crystal & symmetry & case & functional & remark & result \\
\hline
Ge1 O4 Ti1 & I-4, #82 & - & hybrid DFT (HSE06) & - & calculated energy gap 6.2 eV \\
Ga1 Ge1 V2 & P63/mmc, #194 & - & v2-sregTM & doubtful & density of states within about 0.2 eV of the Fermi energy 0.875 states/eV per atom \\
Ag1 P1 S1 & Pnma, #62 & +3% shear strain between [010] and [100] & WC & - & ΔE vs. the undeformed cell -0.124 meV atom⁻¹; shear stress -0.023 GPa \\
cubic PSN & Fm-3m, #225 & - & hybrid DFT (HSE06) & - & volume per atom 13 A^3/atom \\
Ti6PtIn & Pm-3 & at 3 GPa & optB88-vdW & - & volume per atom 16 A^3/atom \\
Co3 Fe1 Mn1 Ni2 Pd1 & C2/m, #12 & - & DFT (PBEsol) & - & net spin moment 1.5 μ_B/atom \\
Ca2 H2 O3 & P-3m1, #164 & +1.6% uniaxial strain along [11-20], other dimensions held & DFT-LDA & - & me* 0.50 m_0 \\
Nb1 Pd4 Ta1 & Cmmm, #65 & -1% biaxial strain in the (001) plane & MACE-MPA-0 (machine-learned potential) & - & volume per atom 16 A^3/atom \\
Al3 Mo4 Nb1 & P4/mmm, #123 & -1.5% biaxial strain in the (100) plane, other dimensions held & DFT-LDA & - & density of states within about 0.2 eV of the Fermi energy 0.589 states/eV per atom \\
Co1 Mn1 Pd1 V1 & Pmmm, #47 & - & DFT (PBEsol) & doubtful & K0 172 GPa \\
Ca2NiN2 & C2/m & - & vdW-DF3-opt1 & - & density of states within about 0.2 eV of the Fermi energy 0.367 states/eV per atom \\
Ru1 Ti3 & Fm-3m, #225 & at 5 GPa & BEEF-vdW & - & calculated energy gap 0.0 eV \\